DFT results

Within TASK, monoclinic BeZnHg4Se4Te2 in Cm (under 4 GPa pressure) is found to have a computed energy band gap of 0.6 eV.
CaAlAg4 in F-43m was studied in HSE06, where its computed energy band gap equals 0.0 eV.